First-principles data

- hexagonal CsGe2KPd [P-6m2]: HSE06 hybrid DFT density 3.232 g/cm^3, average nearest-neighbor distance 2.776 Å, unit-cell parameter a 6.023 Å, lattice parameter c 6.927 Å, first-shell ⟨d⟩ at the Ge site 2.196 Å
- ZnRhPtSc [#119]: r2SCAN meta-GGA density 11.17 g/cm^3, average nearest-neighbor distance 2.702 Å, unit-cell parameter a 4.419 Å, lattice parameter c 6.219 Å, mean Rh-site bond distance (CN = 12) 2.840 Å
- GeClI [#62]: r²SCAN+rVV10 density 4.303 g/cm^3, average nearest-neighbor distance 2.502 Å, unit-cell parameter a 8.574 Å, lattice constant b 4.091 Å, lattice parameter c 10.34 Å, first-shell ⟨d⟩ at the Ge site 2.330 Å
- ZnHgMg$_{2}$TeSe$_{3}$ [#25]: r2SCAN meta-GGA density 5.079 g/cm^3, average nearest-neighbor distance 2.553 Å, unit-cell parameter a 4.304 Å, lattice constant b 8.550 Å, lattice parameter c 6.033 Å, avg. distance from Te to its 4 NNs 2.703 Å
- NiMoTi$_{2}$ [#225]: r2SCAN meta-GGA density 7.204 g/cm^3, average nearest-neighbor distance 2.656 Å, unit-cell parameter a 6.135 Å, mean Ni-site bond distance (CN = 8) 2.656 Å
- AgCuCl$_{2}$ [#115]: DFT (PBEsol) density 4.663 g/cm^3, average nearest-neighbor distance 2.357 Å, unit-cell parameter a 3.802 Å, lattice parameter c 5.970 Å, mean Cu-site bond distance (CN = 4) 2.291 Å
- YLaMg$_{4}$ [#216], -3% equibiaxial strain in (110): r2SCAN meta-GGA density 3.447 g/cm^3, average nearest-neighbor distance 3.156 Å, shortest Mg nearest-neighbour distance 2.971 Å, maximum distance from Mg to its first-shell neighbors 3.134 Å, ε$_{zz}$ (z normal to the (110) plane) 2.130 %
- In2AlGaAs2Sb2 [Pm]: r2SCAN meta-GGA density 5.213 g/cm^3, average nearest-neighbor distance 2.579 Å, unit-cell parameter a 6.126 Å, lattice constant b 4.318 Å, lattice parameter c 8.665 Å, angle β between the conventional lattice vectors a and c 90.01 deg
- HfSnTe4 [P3m1]: r²SCAN+D3(BJ) density 6.928 g/cm^3, average nearest-neighbor distance 2.911 Å, unit-cell parameter a 4.042 Å, lattice parameter c 13.68 Å, mean Hf-site bond distance (CN = 6) 2.897 Å
- BiIn [#216]: r2SCAN meta-GGA density 6.968 g/cm^3, average nearest-neighbor distance 2.926 Å, unit-cell parameter a 6.758 Å, shortest Bi nearest-neighbor distance 2.926 Å
- Rh$_{2}$V [#63]: r2SCAN meta-GGA density 10.55 g/cm^3, average nearest-neighbor distance 2.617 Å, unit-cell parameter a 2.734 Å, lattice constant b 13.73 Å, lattice parameter c 4.308 Å, mean V-site bond distance (CN = 12) 2.669 Å
- Sb$_{3}$GaP$_{4}$ [#6]: r2SCAN meta-GGA density 4.411 g/cm^3, average nearest-neighbor distance 2.481 Å, unit-cell parameter a 5.996 Å, lattice constant b 3.811 Å, lattice parameter c 9.289 Å, angle β between the conventional lattice vectors a and c 97.51 deg
- Pt$_{3}$Nb [#194]: r2SCAN meta-GGA density 17.99 g/cm^3, average nearest-neighbor distance 2.759 Å, unit-cell parameter a 5.567 Å, lattice parameter c 4.665 Å, mean Pt-site bond distance (CN = 12) 2.810 Å
- Zn$_{2}$BaO$_{3}$ [#71]: HSE06 hybrid DFT density 6.574 g/cm^3, average nearest-neighbor distance 2.136 Å, unit-cell parameter a 3.517 Å, lattice constant b 4.323 Å, lattice parameter c 10.50 Å, mean Zn-site bond distance (CN = 5) 2.082 Å
- RbN$_{3}$ [#123]: HSE06 hybrid DFT density 2.619 g/cm^3, average nearest-neighbor distance 1.666 Å, unit-cell parameter a 3.806 Å, lattice parameter c 5.579 Å, mean Rb-site bond distance (CN = 8) 3.139 Å; vs experiment: RbN3 (I4/mcm): density 2.79 g/cm³
- tetragonal In2GaAlSb4 [I-4, No. 82]: r2SCAN meta-GGA density 5.277 g/cm^3, average nearest-neighbor distance 2.708 Å, unit-cell parameter a 6.359 Å, lattice parameter c 12.66 Å, mean Sb-site bond distance (CN = 4) 2.752 Å
- OsSbS [#14]: r2SCAN meta-GGA density 10.21 g/cm^3, average nearest-neighbor distance 2.424 Å, unit-cell parameter a 6.243 Å, lattice constant b 6.164 Å, lattice parameter c 6.252 Å, angle β between the conventional lattice vectors a and c 111.5 deg; vs experiment: density 10.35 g/cm³ (arsenopyrite type, 298 K, X-ray density)
- Al$_{2}$Au$_{2}$ZrHf [#38]: r2SCAN meta-GGA density 10.75 g/cm^3, avg. distance from Zr to its 14 NNs 3.101 Å, avg. distance from Hf to its 14 NNs 3.070 Å
- Os$_{3}$V$_{2}$ [#139]: r2SCAN meta-GGA density 16.19 g/cm^3, average nearest-neighbor distance 2.528 Å, avg. distance from Os to its 8 NNs 2.661 Å
- MgBe2ZnSe2S2 [P2]: r2SCAN meta-GGA density 3.588 g/cm^3, average nearest-neighbor distance 2.246 Å, unit-cell parameter a 5.291 Å, lattice constant b 5.283 Å, lattice parameter c 5.459 Å, angle β between the conventional lattice vectors a and c 90.42 deg
- SnCdCu$_{2}$Te$_{2}$S$_{2}$ [#42]: r2SCAN meta-GGA density 5.523 g/cm^3, average nearest-neighbor distance 2.451 Å, unit-cell parameter a 8.355 Å, lattice constant b 8.376 Å, lattice parameter c 11.64 Å, avg. distance from Te to its 4 NNs 2.679 Å
- GaNi$_{2}$Mg [#194]: r2SCAN meta-GGA density 6.364 g/cm^3, average nearest-neighbor distance 2.440 Å, unit-cell parameter a 4.027 Å, lattice parameter c 7.856 Å, mean Mg-site bond distance (CN = 2) 2.560 Å
- AlNbTi$_{2}$C$_{2}$ [#186]: r2SCAN meta-GGA density 5.147 g/cm^3, average nearest-neighbor distance 2.253 Å, unit-cell parameter a 3.090 Å, lattice parameter c 18.70 Å, mean Nb-site bond distance (CN = 3) 2.150 Å
- SbGa3Se4S2 [Cm]: HSE06 hybrid DFT density 4.380 g/cm^3, average nearest-neighbor distance 2.379 Å, unit-cell parameter a 13.59 Å, lattice constant b 3.823 Å, lattice parameter c 12.23 Å, angle β between the conventional lattice vectors a and c 121.9 deg
- GaAu$_{2}$Ti$_{3}$ [#123]: r2SCAN meta-GGA density 10.34 g/cm^3, average nearest-neighbor distance 2.809 Å, unit-cell parameter a 2.870 Å, lattice parameter c 11.84 Å, mean Au-site bond distance (CN = 12) 2.865 Å
- Y2PdSi [Amm2]: r2SCAN meta-GGA density 5.753 g/cm^3, average nearest-neighbor distance 2.826 Å, unit-cell parameter a 4.238 Å, lattice constant b 3.942 Å, lattice parameter c 10.79 Å, mean Pd-site bond distance (CN = 2) 2.678 Å
- Ta2MoIr [Fm-3m]: r2SCAN meta-GGA density 16.60 g/cm^3, average nearest-neighbor distance 2.764 Å, unit-cell parameter a 6.384 Å, mean Mo-site bond distance (CN = 8) 2.764 Å
- ThHfF$_{8}$ [#119]: HSE06 hybrid DFT density 6.530 g/cm^3, average nearest-neighbor distance 2.124 Å, unit-cell parameter a 6.949 Å, lattice parameter c 5.924 Å, first-shell ⟨d⟩ at the F site 2.260 Å
- Pt$_{6}$VTa [#65]: r2SCAN meta-GGA density 19.15 g/cm^3, average nearest-neighbor distance 2.749 Å, unit-cell parameter a 5.522 Å, lattice constant b 7.974 Å, lattice parameter c 5.523 Å, avg. distance from V to its 12 NNs 2.777 Å
- Ba2SrCa7Cd2 [I4mm]: r2SCAN meta-GGA density 2.844 g/cm^3, average nearest-neighbor distance 3.675 Å, unit-cell parameter a 5.715 Å, lattice parameter c 31.02 Å, mean Cd-site bond distance (CN = 8) 3.382 Å
- Be$_{3}$Sr$_{3}$SbAs$_{2}$H$_{3}$ [#146]: r2SCAN meta-GGA density 4.517 g/cm^3, average nearest-neighbor distance 1.932 Å, unit-cell parameter a 7.063 Å, lattice parameter c 14.41 Å, avg. distance from As to its 3 NNs 2.352 Å, avg. distance from Sb to its 3 NNs 2.537 Å
- Al$_{2}$CuRhTi$_{2}$ [#187]: r2SCAN meta-GGA density 5.988 g/cm^3, average nearest-neighbor distance 2.536 Å, unit-cell parameter a 4.362 Å, lattice parameter c 5.320 Å, mean Rh-site bond distance (CN = 11) 2.713 Å